one Si atom on free-standing monolayer 1H-WS2 with one S vacancy in the upper face; rev-vdW-DF2 on r²SCAN+rVV10 geometries (remark: r2SCAN+rVV10 missed the one such barrier measured; bonds of the sheet break open; the atom probably desorbs more easily than it passes; assumes that the spin changes freely; partly strain, at r2SCAN+rVV10's lattice constant); penetration barrier from the upper side, relative to the initially adsorbed state: 4.33 eV; barrier to pass through the sheet from where it lands, from below: 2.21 eV
one vanadium atom on an unsupported hexagonal BN monolayer with a 21.8° tilt boundary of five- and seven-membered rings, with N-N bonds; r²SCAN+rVV10 (remark: not checked against measurements; a trap on the path costs more to leave; from below, a trap on the path costs more to leave); out-of-plane diffusion barrier across the sheet from the top side, from the landing site: 0.76 eV; penetration barrier from below, relative to the landing site: 0.77 eV